formula	system	method	remark	½(σ_xx + σ_yy) at peak σ_zz, z along the loading normal, tension positive [GPa]
perfect crystal of fluorite CoSi2	0 K tension perpendicular to (111), fixed in-plane lattice, zero shear, smallest oriented cell, no slip possible	DFT (r2SCAN)	a magnetic state lies lower at the highest stress	16.0